When Ag3Pd3O8 (R-3m) is calculated with r²SCAN, the formation energy is -0.2 eV per atom.